DFT results

1. La2Pd2SnP [#187]: r2SCAN maximum ρλ over the transport axes 58.8 ×10⁻¹⁶ Ω m²
2. AcMgH5 [Cmcm]: r2SCAN r2SCAN band gap before spin-orbit correction 2.38 eV
3. Ca2Ni7InP3 [#119]: r2SCAN (remark: metallic, and in good metals electrons carry most of the heat) bulk/shear modulus ratio 2.46, longitudinal elastic wave velocity (v_l) 5.81 km/s, S-wave velocity V_S 2.98 km/s, Debye-averaged speed of sound 3.34 km/s, T_Debye 410 K, minimum phonon thermal conductivity 1.1 W/(m·K)
4. Sc6CN2S3 [C2/m]: r2SCAN Sc 3d projected DOS at the Fermi level (states/eV per Sc atom) 0.51, C 2p projected DOS at the Fermi level (states/eV per C atom) 0.060, N 2p projected DOS at the Fermi level (states/eV per N atom) 0.042, S 3p projected DOS at the Fermi level (states/eV per S atom) 0.058